First-principles data

Si, Ni_i diffusion, path: the lowest for long-range travel, charge 0 by HSE (remark: a rival form or path lies close; the same calculation in r2SCAN missed its lab check) => lowest principal value of the elastic dipole difference, saddle point minus orientation-averaged ground state (positive = expansive) -3.0 eV, intermediate principal component of the activation elastic dipole, saddle point minus orientation-averaged ground state (positive if it expands the crystal) -2.2 eV, largest principal value of the saddle-point elastic dipole tensor relative to the orientationally averaged ground-state dipole tensor (positive for lattice expansion) -2.0 eV
AlAs, B_i diffusion, path: the lowest for long-range travel, charge +1 by r²SCAN (remark: a rival form or path lies close; not checked against measurements) => lowest principal value of the elastic dipole difference, saddle point minus orientation-averaged ground state (positive = expansive) -5.6 eV, intermediate principal component of the activation elastic dipole, saddle point minus orientation-averaged ground state (positive if it expands the crystal) -4.7 eV, largest principal value of the saddle-point elastic dipole tensor relative to the orientationally averaged ground-state dipole tensor (positive for lattice expansion) -4.1 eV
ferroelectric orthorhombic HfO2, Zr_i diffusion, path: the lowest for long-range travel along one line, charge +4 by r²SCAN (remark: depends on the cell's size; a rival form or path lies close; not checked against measurements) => lowest principal value of the elastic dipole difference, saddle point minus orientation-averaged ground state (positive = expansive) -16.3 eV, intermediate principal component of the activation elastic dipole, saddle point minus orientation-averaged ground state (positive if it expands the crystal) -6.3 eV, largest principal value of the saddle-point elastic dipole tensor relative to the orientationally averaged ground-state dipole tensor (positive for lattice expansion) 6.2 eV
ordered Hf0.5Zr0.5O2 (Pc), N_i diffusion, an ordered alloy, path: the lowest for long-range travel along one line, charge -3 by GGA-PBEsol (remark: a rival form or path lies close; not checked against measurements) => lowest principal value of the elastic dipole difference, saddle point minus orientation-averaged ground state (positive = expansive) -8.5 eV, intermediate principal component of the activation elastic dipole, saddle point minus orientation-averaged ground state (positive if it expands the crystal) -6.4 eV, largest principal value of the saddle-point elastic dipole tensor relative to the orientationally averaged ground-state dipole tensor (positive for lattice expansion) 5.1 eV
Cu (Fm-3m), Mg migration by the vacancy mechanism, path: the lowest for long-range travel, on Cu's site, paired with a vacancy of Cu by r²SCAN (remark: the same calculation in PBEsol missed its lab check) => lowest principal value of the elastic dipole difference, saddle point minus orientation-averaged ground state (positive = expansive) -1.4 eV, intermediate principal component of the activation elastic dipole, saddle point minus orientation-averaged ground state (positive if it expands the crystal) 0.5 eV, largest principal value of the saddle-point elastic dipole tensor relative to the orientationally averaged ground-state dipole tensor (positive for lattice expansion) 5.9 eV
4H-SiC (P6_3mc), Ta_i diffusion, path: the lowest for long-range travel within one plane, charge 0 by HSE (remark: a rival form or path lies close; the supercell may bias an open shell's anisotropy; not checked against measurements) => lowest principal value of the elastic dipole difference, saddle point minus orientation-averaged ground state (positive = expansive) 0.5 eV, intermediate principal component of the activation elastic dipole, saddle point minus orientation-averaged ground state (positive if it expands the crystal) 4.6 eV, largest principal value of the saddle-point elastic dipole tensor relative to the orientationally averaged ground-state dipole tensor (positive for lattice expansion) 10.8 eV
diamond (C), H_i diffusion, path: the lowest for long-range travel, charge -1 by HSE (remark: the same calculation in r2SCAN missed its lab check) => lowest principal value of the elastic dipole difference, saddle point minus orientation-averaged ground state (positive = expansive) -17.4 eV, intermediate principal component of the activation elastic dipole, saddle point minus orientation-averaged ground state (positive if it expands the crystal) -6.4 eV, largest principal value of the saddle-point elastic dipole tensor relative to the orientationally averaged ground-state dipole tensor (positive for lattice expansion) 19.1 eV
hafnon (HfSiO4), H_i diffusion, path: the lowest for long-range travel, charge -1 by GGA-PBEsol (remark: not checked against measurements) => lowest principal value of the elastic dipole difference, saddle point minus orientation-averaged ground state (positive = expansive) -6.5 eV, intermediate principal component of the activation elastic dipole, saddle point minus orientation-averaged ground state (positive if it expands the crystal) -2.0 eV, largest principal value of the saddle-point elastic dipole tensor relative to the orientationally averaged ground-state dipole tensor (positive for lattice expansion) 3.2 eV
sinoite (Si2N2O), Na_i diffusion, path: the lowest for long-range travel along one line, charge +1 by GGA-PBEsol (remark: not checked against measurements) => lowest principal value of the elastic dipole difference, saddle point minus orientation-averaged ground state (positive = expansive) 0.5 eV, intermediate principal component of the activation elastic dipole, saddle point minus orientation-averaged ground state (positive if it expands the crystal) 0.6 eV, largest principal value of the saddle-point elastic dipole tensor relative to the orientationally averaged ground-state dipole tensor (positive for lattice expansion) 7.9 eV
wurtzite GaN (P63mc), F migration by the vacancy mechanism, path: the lowest for long-range travel within one plane, on N's site, paired with a vacancy of N, charge +3 by r²SCAN (remark: the pair may not be bound; a rival form or path lies close; not checked against measurements) => lowest principal value of the elastic dipole difference, saddle point minus orientation-averaged ground state (positive = expansive) 0.0 eV, intermediate principal component of the activation elastic dipole, saddle point minus orientation-averaged ground state (positive if it expands the crystal) 4.7 eV, largest principal value of the saddle-point elastic dipole tensor relative to the orientationally averaged ground-state dipole tensor (positive for lattice expansion) 12.5 eV
ZnO, migration of the In_Zn–Vac_Zn pair, path: the lowest for long-range travel within one plane, charge -1 by r²SCAN (remark: a rival form or path lies close; not checked against measurements) => lowest principal value of the elastic dipole difference, saddle point minus orientation-averaged ground state (positive = expansive) -1.8 eV, intermediate principal component of the activation elastic dipole, saddle point minus orientation-averaged ground state (positive if it expands the crystal) 0.7 eV, largest principal value of the saddle-point elastic dipole tensor relative to the orientationally averaged ground-state dipole tensor (positive for lattice expansion) 7.2 eV
beta-Si3N4, migration of the O_N–Vac_N pair, path: the lowest for long-range travel along one line, charge +2 by r²SCAN (remark: a rival form or path lies close; the pair may not be bound; not checked against measurements) => lowest principal value of the elastic dipole difference, saddle point minus orientation-averaged ground state (positive = expansive) -6.3 eV, intermediate principal component of the activation elastic dipole, saddle point minus orientation-averaged ground state (positive if it expands the crystal) 3.1 eV, largest principal value of the saddle-point elastic dipole tensor relative to the orientationally averaged ground-state dipole tensor (positive for lattice expansion) 18.7 eV
MgO, Zn_i diffusion, path: the lowest for long-range travel, charge +2 by r²SCAN (remark: not checked against measurements) => lowest principal value of the elastic dipole difference, saddle point minus orientation-averaged ground state (positive = expansive) -15.6 eV, intermediate principal component of the activation elastic dipole, saddle point minus orientation-averaged ground state (positive if it expands the crystal) 6.1 eV, largest principal value of the saddle-point elastic dipole tensor relative to the orientationally averaged ground-state dipole tensor (positive for lattice expansion) 11.3 eV
wurtzite BeO (P63mc), As migration by the interstitial mechanism, path: the lowest for long-range travel, charge -1 by HSE (remark: a rival form or path lies close; not checked against measurements) => lowest principal value of the elastic dipole difference, saddle point minus orientation-averaged ground state (positive = expansive) -11.0 eV, intermediate principal component of the activation elastic dipole, saddle point minus orientation-averaged ground state (positive if it expands the crystal) 0.4 eV, largest principal value of the saddle-point elastic dipole tensor relative to the orientationally averaged ground-state dipole tensor (positive for lattice expansion) 15.2 eV
zinc-blende SiGe (F-43m), P migration by the interstitial mechanism, an ordered alloy, path: the lowest for long-range travel, charge +1 by DD-r2SCAN (remark: a rival form or path lies close; not checked against measurements) => lowest principal value of the elastic dipole difference, saddle point minus orientation-averaged ground state (positive = expansive) -12.6 eV, intermediate principal component of the activation elastic dipole, saddle point minus orientation-averaged ground state (positive if it expands the crystal) -0.2 eV, largest principal value of the saddle-point elastic dipole tensor relative to the orientationally averaged ground-state dipole tensor (positive for lattice expansion) 7.2 eV
alpha-Ti (P6_3/mmc), migration of the Al_Ti–Vac_Ti pair, path: the lowest for long-range travel within one plane by r²SCAN (remark: a rival form or path lies close; the same calculation in PBEsol missed its lab check) => lowest principal value of the elastic dipole difference, saddle point minus orientation-averaged ground state (positive = expansive) -4.8 eV, intermediate principal component of the activation elastic dipole, saddle point minus orientation-averaged ground state (positive if it expands the crystal) -1.3 eV, largest principal value of the saddle-point elastic dipole tensor relative to the orientationally averaged ground-state dipole tensor (positive for lattice expansion) 9.0 eV